Within DD-RSH-CAM, substitutional Pd on the B site in Al₇BN₈ (Cm) (ordered alloy) (remark: less sure for a partly filled d or f shell; a charge may not be stable) is found to have a charge-state transition level (2+/+) referenced to the VBM of 0.22 eV and a charge-state transition level (2+/+) under the CBM of 5.68 eV.
Within GGA-PBEsol, an α-In2Se3-type monolayer of Ga2S2Se (S-Ga-S-Ga-Se from the bottom) (the polar form is the one with its fourfold metal below, in a form that is polar, but stacked as AbBaC, on the polar form's lattice) (remark: not checked against measurements) is found to have an energy relative to the polar form of 9.83 meV per 5-atom cell.
Interstitial O paired with substitutional Hf on the Y site in bixbyite Y₂O₃ (charge -2, C1 symmetry, local vibrational mode: the highest of 3, mainly a stretch of Hf-O) was studied in r²SCAN (remark: its lab check passed, but had no case like this), where its harmonic ¹⁶O → ¹⁸O isotope shift for the defect O atom equals -10.2 1/cm and its isotopic shift in harmonic frequency on substituting ¹⁸O for ¹⁶O at a site 2.53 Å from the defect's O equals -10.1 1/cm.
threefold-coordinated Si atom bonded to two Si and one O, close to the Al₂O₃/Si(001) interface (0.6 Å into the Si from interface 2, the lower (001) face of Si against Al2O3, total charge 0, reaction: Si• + HCl → Si-Cl + H) was studied in r²SCAN (remark: one path at one site in one model; the released atom ends up bonded, not free; an end point may not be fully relaxed; more than one step, with one saddle converged; the path dips below its end; not checked against measurements), where its reverse barrier equals 1.37 eV.
Within r²SCAN, a P antisite on the In site in zinc-blende InP (F-43m) (charge +1, Td symmetry, local vibrational mode: the 2nd highest of 4, mostly of atoms other than the defect's P, 3-fold degenerate, in a phonon gap) (remark: its lab check passed, but had no case like this; the structure changed as it relaxed; the cell may be too small) is found to have a harmonic vibrational frequency of 275 1/cm and a harmonic frequency calculated in the 64-atom host supercell with one k-point of 277 1/cm.
ZrO₂ (Pca2₁) (polar orthorhombic phase (b < c < a), resolved shear on (001) in [100], other stresses zero) was studied in GGA-PBEsol, where its true (Cauchy) shear stress when sheared by 1.4% equals 1.19 GPa, its true (Cauchy) shear stress when sheared by 3.5% equals 2.88 GPa, its true (Cauchy) shear stress when sheared by 5.2% equals 4.15 GPa, its true (Cauchy) shear stress when sheared by 6.1% equals 4.68 GPa, its true (Cauchy) shear stress when sheared by 7% equals 5.02 GPa and its true (Cauchy) shear stress when sheared by 7.9% equals 4.92 GPa.
F on O's site next to a vacancy of O in HfSiO4 (I41/amd) (charge +3, atom: O with 2 Si at 1.70 to 1.72 Å and 2 Hf at 2.35 to 2.52 Å, 1.7 Å from the defect) was studied in r²SCAN, where its O Bader charge q (ground state) equals -1.60 e and its change in O Bader charge relative to the perfect crystal equals -0.12 e.
The band of the symmetric B-H stretch of BH2 bonded to B (one mode per cell) at the reacting site after the step Si-H* + B2H6 → Si-B2H5* + H2 on H/Si(100)-(2×1) at 1 ML coverage (one H on each dimerized Si) (1.2 nm² supercell) was studied in GGA-PBEsol (remark: not checked against measurements; the product may have lower forms; rough, from few k-points), where its integrated IR absorption intensity per cell, summed over both in-plane polarisations equals 140 km/mol.
Within transition-state theory on r2SCAN+rVV10, the reaction Al-O + H2 → Al-H + H-O of one molecule with one Al-O bond in amorphous phase of Al₂SiO₅ (one bond selected for low E_TS, r = 1.92 Å, CN(attacked Al) = 5 O, CN(leaving O) = 3 Al, θ(Al–O–Al) = 124° and 127° relative to the bond) (remark: not checked against measurements; a learned potential made the glass; no tunnelling or back reaction) is found to have a pre-exponential factor including the ZPE term at 25 °C (log10 of the value in s⁻¹) of 11.6, a pre-exponential factor including the ZPE term at 400 °C (log10 of the value in s⁻¹) of 11.5 and a pre-exponential factor including the ZPE term at 900 °C (log10 of the value in s⁻¹) of 11.4.
Randomly placed Cr atoms on W sites in W (Im-3m) (6.0 per 100 lattice sites, atoms at rest, averaged over directions) was studied in PBEsol + Kubo-Greenwood (remark: the extrapolation to zero broadening is over 20% unsure; spin-orbit coupling, which is left out, would probably raise it), where its ρ_0 equals 1.8 μΩ-cm and its residual resistivity per unit defect concentration equals 0.30 μΩ cm per % of sites.
Within r2SCAN+rVV10//rev-vdW-DF2, the reaction SiH4* → SiH3* + H* on Si-terminated Mo3Si(110) precovered with 17.7 F per nm² (1.35 nm² cell) (remark: not checked against measurements; the surface itself rearranges; it may split as it lands; the layer rearranges into a higher form than its reference, and a lower one may exist) is found to have a ΔE of reaction with adsorbates at infinite separation of 1.76 eV.
Within PBEsol ΔSCF on r2SCAN+rVV10 geometries, a C atom (in C4H10AlO4; bonded to 3 H and Al) of the adsorbed product of the step O-AlMe(OiPr)* + O3 → O-AlMe(OCMe2-OOOH)* (earlier: AlMe2(OiPr) monomer binds at O-H and loses Me as CH4) on α-Al₂O₃ (0001) (hydroxylated, bridging OH: 15.3 nm⁻²) (coverage 0.73 × 10¹⁴ cm⁻²) (remark: not checked against measurements; the product may have lower forms) is found to have a C 1s core-level shift with respect to C bound to 3 H and Al in gaseous dimethylaluminum isopropoxide of -2.25 eV.
An O atom (bonded to 2 Hf at 1.94 to 1.97 Å with an angle of 110°; 3.3 Å from the defect's centre; 1.3 Å into the amorphous HfO2 from the interface) at an O vacancy (charge 0; 4.2 Å into the amorphous HfO2 from the interface) in a stack of amorphous HfO2 on monolayer WSe2 was studied in PBEsol ΔSCF on HSE06+D3(BJ) geometries (remark: atoms' shifts narrowly missed their lab check; one small model of the interface), where its O 1s binding energy shift relative to the average inside the defect-free amorphous HfO₂ equals -1.27 eV, its O 1s initial-state shift with respect to the average binding energy in the interior of the amorphous HfO₂ without the defect equals -1.10 eV and its screening contribution to the O 1s binding-energy shift with respect to the average inside the a-HfO₂ without the defect equals -0.17 eV.
An F atom (bonded to Xe, and to Hf of the surface) of intact adsorbed XeF2 on fluorinated monoclinic HfO₂(-111) with a surface F density of 18.3 × 10¹⁴ cm⁻² (coverage 0.76 × 10¹⁴ cm⁻²) was studied in r2SCAN on r2SCAN+rVV10 geometries (remark: the surface is metastable, as it has a lower form; a bond of the surface opens), where its ground-state q_Bader(F) equals -0.67 e, its Bader atomic charge q(F) in the core-hole final state, hole charge counted equals -0.01 e and its Bader electron gain ΔN of the adsorbate in response to core ionization (overestimates the transferred charge) equals 0.13.
Within r2SCAN with HSE06 band edges + a hydrogenic model with r2SCAN's band mass, substitutional Er on the Zn site in zinc-blende ZnS (F-43m) (remark: the host's gap may be too narrow; this method missed its lab check; 4f levels left out) is found to have a charge-state transition level (+/0) referenced to the VBM of 3.34 eV and a charge-state transition level (+/0) under the CBM of 0.04 eV.
the gas-phase ligand exchange Ti(CH3)Cl3 + BCl3 → TiCl4 + BCl2CH3 was studied in r2SCAN-D4//ωB97X-D3(BJ) (remark: not checked against measurements), where its ΔH‡ (298 K, singlet path, vs. separated reactants) equals 69.7 kJ/mol.